According to r²SCAN, from the Fermi surface, antiperovskite Sc3InB (Pm-3m) has a directionally averaged Drude plasma energy of 2.81 eV.